* clean Al(111), gain peak (mostly the antisymmetric deformation of CH3 bonded to N; the lower in wavenumber of 2 such) in the infrared difference spectrum (after less before, reacting groups only, field normal to the surface, 20 cm-1 line width) of the step SiMe3(NMe2) → SiMe3* + NMe2*, A_cell = 1.1 nm²: r²SCAN+rVV10 (remark: not checked against measurements; the product may have lower forms) IR band strength gained per cell, quoted for a single line with the same peak height 2.6 km/mol
* Q³ α-cristobalite SiO₂(101) surface (4.9 SiOH nm⁻²), gain peak (mostly the antisymmetric C-H stretch of CH3 bonded to In) in the infrared difference spectrum (after less before, reacting groups only, field normal to the surface, 20 cm-1 line width) of the step O-SiMe3* + InMe3 → O-InMe2* + SiMe4 (earlier: SiMe3(NMe2) binds at O-H and loses NMe2 as HNMe2), A_cell = 1.6 nm²: r²SCAN+rVV10 (remark: not checked against measurements; the product may have lower forms) IR band strength gained per cell, quoted for a single line with the same peak height 12 km/mol
* clean Ru(0001), gain peak (mostly the antisymmetric C-H stretch of CH3 bonded to C) in the infrared difference spectrum (after less before, reacting groups only, field normal to the surface, 20 cm-1 line width) of the step AlMe2(OiPr) → AlMe(OiPr)* + Me*, A_cell = 1.0 nm²: r²SCAN+rVV10 (remark: not checked against measurements; the product may have lower forms) IR band strength gained per cell, quoted for a single line with the same peak height 2.7 km/mol